Simulation summary

Ta2F (Fmmm), S substituting for F, 1 in 12 by r2SCAN+D3(BJ)-ATM => DOS within ~0.4 eV of E_F 0.615 states/eV per atom
α-ThSi2-type LaSi2, Ga dopant on a Si site, 1 in 20 by r²SCAN => DOS within ~0.4 eV of E_F 0.428 states/eV per atom
TiVSi2 (Cmmm) by r²SCAN => DOS within ~0.4 eV of E_F 0.640 states/eV per atom
NbTi4C2N3 (R3m) by r²SCAN => DOS within ~0.4 eV of E_F 0.370 states/eV per atom
Co7Sc4Ge6 (Im-3m), neutral missing Ge atom, 34-atom cell by revPBE => DOS within ~0.4 eV of E_F 0.722 states/eV per atom
Th4As3PTe4 (I-42m) by DFT-LDA => DOS within ~0.4 eV of E_F 0.289 states/eV per atom
Ti4CN3 (Pm-3m), S dopant on a C site, 1 in 4 by GGA-PBEsol => DOS within ~0.4 eV of E_F 0.407 states/eV per atom
C54 TiSi2 (Fddd), V substituting for Ti, 25% V by revTPSS => DOS within ~0.4 eV of E_F 0.315 states/eV per atom